Calculated properties

1. CoSc2Ta in Imm2, #44: PET-OMat-S (machine-learned potential) lowest zone-centre optic mode frequency (negative when imaginary) 77.48 1/cm
2. Sr2Co3Sb4 in P-4m2: PET-OMat-S (machine-learned potential) lowest zone-centre optic mode frequency (negative when imaginary) 49.36 1/cm
3. MnO6PbTe in P312, #149: PET-OMat-S (machine-learned potential) (remark: not the ground state) lowest zone-centre optic mode frequency (negative when imaginary) 74.72 1/cm
4. C2GaInLu2O2 in P3m1, #156: DFT (r2SCAN) lowest zone-centre optic mode frequency (negative when imaginary) 62.92 1/cm
5. AlF6In2 in C2/m, #12: SevenNet-0 (machine-learned potential) lowest zone-centre optic mode frequency (negative when imaginary) 30.35 1/cm
6. AuInSTe in R3m, #160: optB88-vdW lowest zone-centre optic mode frequency (negative when imaginary) 14.72 1/cm
7. CoCu2Ga2PtZr2 in P-4m2, #115: DFT-PBEsol lowest zone-centre optic mode frequency (negative when imaginary) 44.56 1/cm
8. Ge3NiSr in I4mm, #107: PET-OMat-S (machine-learned potential) lowest zone-centre optic mode frequency (negative when imaginary) 98.28 1/cm
9. C13H9NSe in P2_12_12_1, #19: rVV10 lowest zone-centre optic mode frequency (negative when imaginary) 20.21 1/cm
10. C2Fe4SeSn in P-6m2, #187: SevenNet-0 (machine-learned potential) lowest zone-centre optic mode frequency (negative when imaginary) -35.04 1/cm
11. CuMgSb2 in P4/nmm, #129: PET-OMat-S (machine-learned potential) lowest zone-centre optic mode frequency (negative when imaginary) -48.31 1/cm
12. Ga3Ir5 in Cmmm, #65: MACE-MPA-0 (machine-learned potential) lowest zone-centre optic mode frequency (negative when imaginary) -29.95 1/cm